{"compound": "tetragonal NaInSi2P4", "space_group": "I-4", "system": "point defect B_Si", "method": "the study of a defect (r²SCAN, against HSE06's band edges)", "E_form (mid-gap Fermi level, growth conditions favoring the defect) [eV]": 1.05}
{"compound": "Nb2Al", "space_group": "P42/mnm", "system": "interstitial O", "method": "r2SCAN", "binding energy of a single interstitial O atom [eV]": 3.16, "relaxation volume of one O interstitial [Å^3]": 7.9, "net cell magnetic moment change ΔM for one added O atom [Bohr magnetons]": 0.00}
{"compound": "triclinic La8Ta6WSiO32", "space_group": "P1", "system": "(100) surface plane", "method": "r2SCAN", "γ_surf [J/m^2]": 0.8}
{"compound": "tetragonal MgTa6S3", "space_group": "I4/mmm", "method": "r²SCAN+rVV10", "net magnetization [μB per atom]": 0.0}
{"compound": "tetragonal NaTa12Nb4W5TeSe", "space_group": "P4/nmm", "method": "r2SCAN", "elongation of the crystal's equilibrium form": 1, "flatness of the Wulff construction": 5.94, "percentage of total facet area from the dominant form in the equilibrium morphology [%]": 76, "average surface energy γ_avg of the Wulff particle [J/m^2]": 0.78, "formation energy at a particle size of 5 nm [eV/atom]": 0.017, "sphericity (Wulff construction)": 0.56}
{"compound": "Heusler Ir2MnAl", "system": "(100) surface plane", "method": "r2SCAN", "γ_surf [J/m^2]": 2.8}
{"compound": "rhombohedral ordered Hg0.2Cd0.8S", "space_group": "R3m", "method": "DD-r²SCANH with spin-orbit coupling", "calculated band gap Eg [eV]": 1.8}
{"compound": "K5Pb3CuI12", "space_group": "P1", "method": "HSEsol", "net magnetization [μB per atom]": 0.0}
{"compound": "Na2Tl5Ag3Mg2Hg2S14", "space_group": "C2/m", "system": "(711) surface", "method": "r2SCAN", "γ_surf [J/m^2]": 0.2}
{"compound": "monoclinic TlSr2OsMo2O12", "space_group": "C2/c", "method": "r2SCAN", "average volume per atom [A^3/atom]": 16}
{"compound": "NiV2O6", "space_group": "C2/m", "method": "r²SCAN+U", "E_form [eV/atom]": -2.1}
{"compound": "orthorhombic ordered ZrVGe0.75Si0.25", "space_group": "Cmcm", "method": "r2SCAN", "highest magnetic moment on any atom [Bohr magnetons]": 1.15, "saturation magnetisation μ_0M_s [T]": 0.00, "spin polarization ratio at the Fermi energy (absolute value) [%]": 0.00, "energy gain of the FM state over the most stable alternative spin configuration [meV per magnetic atom]": -36}
{"compound": "Hf2Te13", "space_group": "C2/m", "method": "r²SCAN+D4", "K0 [GPa]": 20}
{"compound": "monoclinic Mn5O8", "space_group": "C2/m", "method": "r²SCAN+U", "overpotential for the oxygen evolution reaction (OER) [V]": 0.60, "Gibbs free energy change for converting adsorbed OH to adsorbed O [eV]": 1.83, "OH adsorption free energy [eV]": 0.72}
{"compound": "trigonal CuIr2O6", "space_group": "P321", "method": "r2SCAN", "highest magnetic moment on any atom [Bohr magnetons]": 0.81, "saturation magnetisation μ_0M_s [T]": 0.30, "spin polarization ratio at the Fermi energy (absolute value) [%]": 31, "energy gain of the FM state over the most stable alternative spin configuration [meV per magnetic atom]": -22}
{"compound": "hexagonal Co3RhSn4", "space_group": "P-62m", "method": "r2SCAN", "volumetric mass density [g/cm3]": 8.80, "formation energy with respect to competing phases [meV per atom]": 76, "atomization energy per atom [eV/atom]": 4.16, "density of states at the Fermi level [per eV per atom]": 0.35}
{"compound": "TiNbN2", "space_group": "P4/nmm", "method": "r2SCAN", "E_form [eV/atom]": -1.5}
{"compound": "hexagonal Ti4Ta2Sn3C4", "space_group": "P-6m2", "method": "LDA", "K0 [GPa]": 172}
{"compound": "rhombohedral MgHfSe3", "space_group": "R-3", "method": "r²SCAN+rVV10", "average volume per atom [A^3/atom]": 24}
{"compound": "triclinic K4(HNO3)3(NO3)4", "space_group": "P1", "method": "r²SCAN+rVV10", "net magnetization [μB per atom]": 0.0}
{"compound": "rhombohedral ordered Ta7Te3.5Se9.5", "space_group": "R3", "method": "r²SCAN+rVV10", "average volume per atom [A^3/atom]": 24}
{"compound": "tetragonal SrHfN2", "space_group": "P4/nmm", "method": "r2SCAN", "net magnetization [μB per atom]": 0.0}
{"compound": "MgTaNbO6", "space_group": "Cm", "method": "r²SCAN0", "calculated band gap Eg [eV]": 5.2}
{"compound": "hexagonal ordered Sc0.5Al0.5ZrN", "space_group": "P6_3/mmc", "method": "r2SCAN", "E_form [eV/atom]": -1.5}